Computed values

Compound & Symmetry & System & Functional & Result \\
\hline
Mo$_2$VCrO$_6$ & R3, no. 146 & at 300 K & r²SCAN+U & cubic anharmonic force as a percentage of the harmonic force at classical thermal displacements 15; percentage share of four-phonon interactions in the scattering of heat-conducting phonons 2; tunnelling contribution as a percentage of thermal conductivity 1 \\
EuRhSi3 & I4mm & - & DFT-PBEsol & a-axis resistivity at 300 K 20 uOhm cm; ρ$_c$(300 K) 47 uOhm cm \\
MgWO4 & Pbcn & - & DFT-r2SCAN & vib. free energy (50 K) 75 meV per atom; vib. free energy (100 K) 74 meV per atom; vib. free energy (200 K) 67 meV per atom; vib. free energy (298 K) 52 meV per atom; vib. free energy (600 K) -26 meV per atom; vib. free energy (1000 K) -183 meV per atom \\
CsRb2SiF7 & P4/mbm & - & DFT-r2SCAN & mean Cs on-site force constant 38 N/m; mean Rb on-site force constant 38 N/m; mean Si on-site force constant 630 N/m; mean F on-site force constant 151 N/m \\
xenotime YPO4 & I41/amd & at 600 K & DFT-r2SCAN & phonon thermal conductivity 8.3 W/mK; κ$_{lat}$ without phonon-isotope scattering 8.3 W/mK; lattice thermal conductivity at a crystallite size of 100 nm 6.3 W/mK; lattice component of thermal diffusivity 2.8 mm²/s; constant-volume volumetric heat capacity ρc_v 3.00 MJ/(m³ K); mode-heat-capacity-weighted average anharmonic linewidth as a percentage of frequency 1.9 \\
LaFeAsO & P4/nmm & at 600 K & DFT-r2SCAN & cutoff frequency for 50% of the phonon heat transport in 100 nm grains 78 cm^-1; cutoff frequency for 90% of the phonon heat transport in 100 nm grains 356 cm^-1 \\
SrMn$_2$P$_2$O$_8$ & P$\bar{1}$, no. 2 & - & r²SCAN+U and HSE06 & frequency of the strongest IR mode 979 cm^-1; integrated molar absorption coefficient of the strongest IR band 967 km/mol; total integrated IR intensity 8250 km/mol; highest infrared-active longitudinal optical mode frequency 1177 cm^-1 \\
SnZnBaF$_6$ & P3, no. 143 & - & DFT-r2SCAN & effective e$_{33}$ along the optimum direction 1.35 C m⁻²; maximum longitudinal piezoelectric strain coefficient 30.9 pC/N; maximum shear piezoelectric charge constant 61.5 pC/N; abs(d$_h$) 12.2 pC/N; piezoelectric voltage constant g$_{33}$ maximized over crystal orientation 161 mV m/N; largest squared electromechanical coupling coefficient for thickness vibration 11.1 % \\
MnAlCr4S8 & #216 & 300 K & DFT-r2SCAN & median heat-carrier MFP 110 nm; median group velocity of heat-carrying phonons 3.2 km s⁻¹; κ-weighted median phonon relaxation time 30 ps \\
chalcopyrite silver aluminium selenide & - & - & DFT-r2SCAN & temperature derivative of the conduction band minimum energy at 300 K without thermal expansion -0.14 meV/K; zero-point shift ΔE$_{CBM}$ excluding lattice expansion -28 meV; conduction band edge shift at 300 K (fixed lattice) -56 meV \\
ZnCdMg$_2$O$_4$ & I$\bar{4}$2m, no. 121 & - & DFT-r2SCAN & highest infrared-active longitudinal optical mode frequency 631 cm^-1 \\
SnNi$_2$Tm$_2$ & P4/mbm, no. 127 & - & DFT-r2SCAN & ħΩ_p 4.3 eV; root mean square electron velocity on the Fermi surface 0.49 ×10⁶ m/s; total DOS at the Fermi level (both spins) 0.55 per eV per atom; electron–phonon coupling constant λ 0.39; transport e-ph coupling strength (λ$_{tr}$) 0.40; phonon energy ħω where cumulative λ$_{tr}$(ω) reaches λ$_{tr}$/2 13 meV \\